Simulation summary

PbU2O4Cl4 in P21/m by r²SCAN+rVV10 (remark: the magnetic order is undecided) → maximum local magnetic moment 0.84 μ_B, magnetization 0.00 T, energy change from FM to the most stable non-FM ordering 0.0 meV per magnetic atom